DFT-PBEsol gives trigonal C6 Si5 Ta1 [P3m1, trigonal] a density of states within about 0.4 eV of the Fermi level of 0.186 states/eV per atom.
DFT-PBE gives trigonal Al1 B2 Sb3 [P3m1, trigonal] (remark: doubtful) a density of states within about 0.4 eV of the Fermi level of 0.108 states/eV per atom.
DFT-r2SCAN gives hexagonal B4 Ir5 [P6₃/mmc, hexagonal] ((0001) in-plane biaxial strain of +3%) a density of states within about 0.4 eV of the Fermi level of 0.380 states/eV per atom.
DFT-PBE gives Fe6SnPb2Si3 [P3m1] (on the lattice of Fe6SnGe2Si3) a density of states within about 0.4 eV of the Fermi level of 0.890 states/eV per atom, a spin polarisation near the Fermi level of -60.49 % and a largest spin moment on one atom of 1.137 μB.
DFT-PBEsol gives T-La₂CuO₄ [I4/mmm, tetragonal] a density of states within about 0.4 eV of the Fermi level of 0.159 states/eV per atom.
r²SCAN+rVV10 predicts that PdNi6Cu2Sn3 [P-3m1] has a density of states within about 0.4 eV of the Fermi level of 0.536 states/eV per atom.
optB88-vdW gives rhombohedral B5 N6 Sb1 [R32, rhombohedral] (remark: doubtful) a density of states within about 0.4 eV of the Fermi level of 0.345 states/eV per atom.
PBE+D3(BJ) predicts that tetragonal ordered Ba₀.₅Sr₀.₅O₁₀ [P422, tetragonal] has a density of states within about 0.4 eV of the Fermi level of 0.589 states/eV per atom.
DFT-PBE predicts that tetragonal Hf2 Nb1 O8 Zr1 [P4̄m2, tetragonal] (at p = 1.5 GPa) (remark: doubtful) has a density of states within about 0.4 eV of the Fermi level of 0.262 states/eV per atom.
DFT-PBE gives hexagonal Hf1 N3 Ti1 Zr1 [P6̄m2, hexagonal] ((0001) in-plane biaxial strain of -1%) a density of states within about 0.4 eV of the Fermi level of 0.312 states/eV per atom, an energy relative to the unstrained cell of 4.441 meV/atom and a mean in-plane stress, positive in tension of -6.163 GPa.
PW91 predicts that orthorhombic Ge1 In1 Sc1 Te4 [Cmme, orthorhombic] has a density of states within about 0.4 eV of the Fermi level of 0.396 states/eV per atom.
DFT-r2SCAN predicts that monoclinic C6 Hf2 Nb1 Ti3 [C2/m, monoclinic] ((001) in-plane biaxial strain of -2.4%) has a density of states within about 0.4 eV of the Fermi level of 0.182 states/eV per atom, an energy relative to the unstrained cell of 26.11 meV/atom and a mean in-plane stress, positive in tension of -16.42 GPa.